DFT results

NiSi2 [P-3m1], (0001) surface, 10.6 Å film / SevenNet-l3i5 (machine-learned potential) / surface energy σ 1.13 J/m2
tetragonal CoNi2Si6(100) [I4/mmm, #139], 5.7 Å film / DFT (PBE) / surface energy σ 1.50 J/m2